Computed values

crystal	case	theory	remark	bond dissociation energy (BDE) at 0 K [eV]
gas-phase dissociation RhCp(C4H6) → Rh(C4H6) + Cp	ligand: butadiene	r2SCAN-D4//ωB97X-D3(BJ)	not checked against measurements	4.40
the gas-phase dissociation MgCp → Mg + Cp	-	B2GP-PLYP-D3(BJ)//ωB97X-D3(BJ)	not checked against measurements	1.99
splitting of LuCl(g) into atomic lutetium and atomic chlorine	-	PBE0-D3(BJ)//ωB97X-D3(BJ)	not checked against measurements; includes a large, rough spin-orbit shift; an atom's spin-orbit lowering may be too small	5.53
splitting of a free ZrO<sub>2</sub> molecule into neutral ZrO and O fragments	-	B2GP-PLYP-D3(BJ)//ωB97X-D3(BJ)	not checked against measurements; a ground state's spin is unsure	6.52
splitting of a free GaH<sub>2</sub>I molecule into neutral GaHI and H fragments	-	CCSD(T)//ωB97X-D3(BJ)	not checked against measurements	3.28
gas-phase dissociation TiCp(OH) → Ti(OH) + Cp	-	PBE0-D3(BJ)//ωB97X-D3(BJ)	not checked against measurements; a ground state's spin is unsure	4.44
gas-phase dissociation BMeEt → BEt + CH3	-	r2SCAN-D4//ωB97X-D3(BJ)	not checked against measurements	3.48
gas-phase dissociation AlF3(OMe2) → AlF2(OMe2) + F	-	ωB97M-V//ωB97X-D3(BJ)	not checked against measurements	7.19
splitting of a free GeF<sub>2</sub>Cl<sub>2</sub> molecule into neutral GeF<sub>2</sub>Cl and Cl fragments	-	r2SCAN-D4//ωB97X-D3(BJ)	not checked against measurements	3.85
splitting of a free CHF<sub>2</sub>CF<sub>2</sub> molecule into neutral C<sub>2</sub>HF<sub>3</sub> and F fragments	parent molecule: 1,1,2,2-tetrafluoroethyl radical	CCSD(T)//ωB97X-D3(BJ)	not checked against measurements	2.50
gas-phase dissociation TiCpH2 → TiH2 + Cp	-	PBE0-D3(BJ)//ωB97X-D3(BJ)	not checked against measurements	4.03
gas-phase dissociation Sn(hmds)2 → Sn(hmds) + hmds	hmds: bis(trimethylsilyl)amido	r2SCAN-D4//ωB97X-D3(BJ)	not checked against measurements	3.13